First-principles data

Crystal & Case & Theory & C-H bond length in the transition state (breaking bond) [Å] & Forming H-O bond distance at the TS [Å] & ν‡ (magnitude of the imaginary frequency, fixed slab) [1/cm] & net atomic Bader charges summed over the adsorbate in the transition state [e] & Zero-point energy correction to the forward activation energy [eV] \\
\hline
reaction Mo(CH2CHCH2)Cp(CO)2* + O* → Mo(CH2CHCH)Cp(CO)2* + OH* on Mo(110) precovered with 4.6 O per nm² & lateral cell area: 1.75 nm² & rev-vdW-DF2 & 1.54 & 1.17 & 1220 & -3.45 & -0.14 \\